First-principles data

formula; space group; method; result
Li5FeSi2O8; C2; HSE; "size of the largest magnetic moment inside any iron atomic sphere 3.84 μB; size of the largest magnetic moment inside any oxygen atomic sphere 0.14 μB"
FeLiO14P4V; P1; HSE; "size of the largest magnetic moment inside any iron atomic sphere 4.10 μB; size of the largest magnetic moment inside any vanadium atomic sphere 0.80 μB"
CuMn3Cr2(PO4)6; P1; HSE; "size of the largest magnetic moment inside any manganese atomic sphere 3.25 μB; size of the largest magnetic moment inside any chromium atomic sphere 2.51 μB; size of the largest magnetic moment inside any copper atomic sphere 1.15 μB; size of the largest magnetic moment inside any oxygen atomic sphere 0.10 μB"
Cs2F6V; Immm; HSE; size of the largest magnetic moment inside any vanadium atomic sphere 0.78 μB
Au2NiO6Tl; C2/c; HSE; size of the largest magnetic moment inside any nickel atomic sphere 1.01 μB
K5Hg3F12; P-62m; HSE; size of the largest magnetic moment inside any mercury atomic sphere 0.11 μB
MnIn2Cl4; Pbam; HSE; size of the largest magnetic moment inside any manganese atomic sphere 4.48 μB
MgMn3O8Ti; C2/m; HSE; size of the largest magnetic moment inside any manganese atomic sphere 4.28 μB